crystal; space group; system; method; remark; ⁹⁵Mo principal hyperfine coupling constant of smallest magnitude [MHz]; ⁹⁵Mo principal hyperfine coupling constant of intermediate magnitude [MHz]; principal value of A(⁹⁵Mo) largest in magnitude [MHz]; ⁹⁵Mo Fermi-contact coupling A_FC (core-polarization part) [MHz]
monoclinic HfO2; P21/c; Mo on Hf's site, charge +1, spin 1/2, about C1 symmetry, nucleus: Mo with 7 O at 1.89 to 2.26 Å, part of the defect and with the most spin; HSE06; "transition-metal guests' couplings missed their lab check; the orbital term is left out, and may be large"; 14.8; 108; 138; 19.6